{"compound": "LiYPdSi", "space_group": "F4̄3m", "method": "r2SCAN meta-GGA", "orientationally averaged effective hole mass (harmonic average) [m_e]": 0.240}
{"compound": "Rb2HOCl", "space_group": "P21/m", "method": "DFT (PBEsol)", "remark": "doubtful", "orientationally averaged effective hole mass (harmonic average) [m_e]": 7.718}
{"compound": "MgZn3Se4", "space_group": "Pmm2", "method": "DFT (PBEsol)", "orientationally averaged effective hole mass (harmonic average) [m_e]": 0.277, "isotropic shear modulus μ (Hill approximation) [GPa]": 23.89, "VRH-averaged elastic modulus E [GPa]": 63.27, "Poisson's ratio νH in the Hill approximation": 0.324, "longitudinal sound velocity vl (polycrystalline) [km s⁻¹]": 4.380}
{"compound": "CaCu₂SiSe₄", "space_group": "I4̄2m", "method": "HLE16", "remark": "doubtful", "orientationally averaged effective hole mass (harmonic average) [m_e]": 1.151}
{"compound": "Sn₃Zn₂SeSTe₃", "space_group": "Cm", "method": "r2SCAN+rVV10", "orientationally averaged effective hole mass (harmonic average) [m_e]": 0.345}
{"compound": "CsNa₂SbO₄", "space_group": "I4̄2m", "method": "DFT-LDA", "remark": "doubtful", "orientationally averaged effective hole mass (harmonic average) [m_e]": 1.438}
{"compound": "Ba3SrSSe3", "space_group": "Pmmm", "method": "r2SCAN+D3(BJ)-ATM", "orientationally averaged effective hole mass (harmonic average) [m_e]": 0.545, "largest normal-mode wavenumber at the simulation cell's Brillouin-zone center [cm-1]": 195.6, "mixing enthalpy with respect to Pmmm Ba₄SSe₃ and Pmmm Sr₄SSe₃ [meV atom⁻¹]": 10.99}
{"compound": "ordered Zr₀.₅Ti₀.₅SnSSe₃", "space_group": "Cm", "method": "optB88-vdW", "remark": "doubtful: the gap is so narrow that the bands may be inverted", "orientationally averaged effective hole mass (harmonic average) [m_e]": 0.723}
{"compound": "ordered Hf₀.₇₅Ti₀.₂₅RhP", "space_group": "P4̄3m", "method": "EV93", "orientationally averaged effective hole mass (harmonic average) [m_e]": 0.368}
{"compound": "CaPS₃", "space_group": "R3̄", "method": "SCAN", "remark": "doubtful", "orientationally averaged effective hole mass (harmonic average) [m_e]": 1.570}
{"compound": "AgBSe₂", "space_group": "C2/c", "method": "vdW-DF3-opt1", "orientationally averaged effective hole mass (harmonic average) [m_e]": 0.579}
{"compound": "Li₂CoSnS₄", "space_group": "I4̄2m", "method": "r2SCAN+rVV10", "orientationally averaged effective hole mass (harmonic average) [m_e]": 1.728, "largest local spin magnetic moment μ_spin [μ_B]": 2.420}